surface reaction Ta(CH3)2(NH)Cl2(a) → Ta(CH3)2NCl2(a) + H(a) on the N termination of ε-TaN(10-11)
functional: optB88-vdW//rev-vdW-DF2
remark: this method puts whole depositions too far uphill
reaction energy (each species adsorbed separately): -0.96 eV